When CdInLiSeTe<sub>2</sub> [P1, triclinic] is calculated with r2SCAN+D4, the LiCdInSe<sub>3</sub>–LiCdInTe<sub>3</sub> mixing energy (Cm endmembers as reference) is -6.824 meV atom⁻¹.